First-principles data

HSE06 hybrid DFT predicts that CsRbK2Zn2O4 (space group Amm2) (remark: doubtful: it includes the strain energy of another functional's geometry) has an alloy formation enthalpy from the I4mm parent compounds RbKZnO2 and CsKZnO2 of 3.115 meV/atom.